First-principles data

Calculations on tetragonal PbMgLu [I4/mmm, #139] with isotropic Eliashberg theory in r2SCAN yield a T$_{c}$ obtained from the isotropic Eliashberg equations with the r²SCAN functional of 0.0 K.